DFT results

Compound  Theory  Remark  out-of-plane electronic dielectric constant of the film
LaYO3(100) (Pnma) deposited on RuAl(110) (Pm-3m)  r2SCAN+rVV10  this method missed its lab check  4.32
ZrO2(111) (Fm-3m) (distorted by relaxation) deposited on Ru(0001) (P6_3/mmc)  r2SCAN+rVV10  this method missed its lab check  5.19
Fm-3m SrF2(110) on Fm-3m Cu(110)  r2SCAN+rVV10  this method missed its lab check  2.18
I-42m Zr3GeO8(103) on P63/mmc Co(10-11)  r2SCAN+rVV10  this method missed its lab check  4.68
P-3m1 Mg(OH)2(0001) on Im-3m Mo(110)  r2SCAN+rVV10  this method missed its lab check  2.56
HfO2(210) (Pca2_1) deposited on Pt(111) (Fm-3m)  r2SCAN+rVV10  this method missed its lab check  4.70
CaZrO3(001) (Pnma) deposited on NiAl(110) (Pm-3m)  r2SCAN+rVV10  this method missed its lab check  4.29
HfO2(010) (Pbca) deposited on WSi2(001) (I4/mmm)  r2SCAN+rVV10  this method missed its lab check  4.88
YF3(010) (Pnma) deposited on TiN(100) (Fm-3m)  r2SCAN+rVV10  this method missed its lab check  2.59
Ga2O3(0001) (R-3c) deposited on Ag(111) (Fm-3m)  r2SCAN+rVV10  this method missed its lab check  3.95
CaF2(111) (Fm-3m) deposited on Au(111) (Fm-3m)  r2SCAN+rVV10  this method missed its lab check  2.21
HfSiO4(101) (I4_1/amd) deposited on Rh(100) (Fm-3m)  r2SCAN+rVV10  this method missed its lab check  3.77
Mg(OH)2(0001) (P-3m1) deposited on 1L-WS2  r2SCAN+rVV10  this method missed its lab check  2.55
YScO3(001) (Pnma) deposited on SrRuO3(100) (Pnma)  r2SCAN+rVV10  this method missed its lab check  4.44
ZrO2(100) (Pca2_1) deposited on ZrN(100) (Fm-3m)  r2SCAN+rVV10  carriers leaked into the film; this method missed its lab check  4.92
BaF2(111) (Fm-3m) deposited on WN(0001) (P-6m2)  r2SCAN+rVV10  this method missed its lab check  2.30
HfZrO4(101) (P-1) deposited on Pt(100) (Fm-3m)  r2SCAN+rVV10  this method missed its lab check  4.57
Si3N4(10-10) (P31c) deposited on Fe(110) (Im-3m)  r2SCAN+rVV10  this method missed its lab check  4.07